Simulation summary

- near-interfacial interstitial H in a stack of nitrided SiO₂ on the polar faces of 4H-SiC, 1.5 Å into the amorphous SiO2 from interface 1, the Si face, (0001), of 4H-SiC against nitrided SiO2, bonded to 1 C at charge +2, bonded to 1 C at charge -1: TASK (remark: one site in one model; shallow levels aren't counted; includes a wider rearrangement of the stack) favored charge state with the Fermi energy at the 4H-SiC VBM 1 e, defect charge state with the Fermi level at the conduction band edge of 4H-SiC -1 e
- an O vacancy near the interface of Al2O3 on 4H-SiC(0001), 5.3 Å into the amorphous Al2O3 from interface 2, the C face, (000-1), of 4H-SiC against Al2O3, at a site bonded to 3 Al: HISS (remark: one site in one model; shallow levels aren't counted; a lower structure may be missing) favored charge state with the Fermi energy at the 4H-SiC VBM 2 e, defect charge state with the Fermi level at the conduction band edge of 4H-SiC 0.00 e